Calculated properties

interstitial H in amorphous InGaZnO4 (cooled at 3 K/ps), 168-atom sample no. 3, Fermi level at the conduction band minimum, against ½H2
functional: HSE06
remark: a learned potential made the glass; the activation energy is too high, to judge by measurements
E_f + Em (lowest formation energy, long-range migration barrier), q = +1: 0.28 eV

interstitial H in non-crystalline Ga2O3, 180-atom sample no. 3, Fermi level at the conduction band minimum, against ½H2
functional: HSE06 (relaxed in HSE06)
remark: a learned potential made the glass; the activation energy is too high, to judge by measurements
E_f + Em (lowest formation energy, long-range migration barrier), q = +1: 1.16 eV